Formula  Space group  System  Functional  Remark  Anisotropic component (A∥ − A_iso)/2 of the ⁹¹Zr hyperfine tensor [MHz]
m-ZrO₂  -  Ca_{Zr}–Vac_{O}, charge +1, spin 1/2, on the O site with 3 Zr at a mean 2.09 Å, about C1 symmetry, nucleus: Zr with 7 O at 2.03 to 2.27 Å, 2.15 Å from the atom with the most spin  DD-PBE0 on HSE06 geometries  this charge is never the stable one; the isotropic part lacks core polarization  0.35
ZrHfO₄  Pc, monoclinic  W_{Hf} center, polar orthorhombic phase, Hf and Zr in alternate (001) planes, charge -2, spin 1, about C1 symmetry, nucleus: Zr with 7 O at 2.06 to 2.33 Å and 1 W at 2.87 Å, 2.87 Å from the atom with the most spin  DD-PBE0 on HSE06 geometries  hardly checked against measurements for such a metal; this charge is never the stable one; the isotropic part lacks core polarization  1.78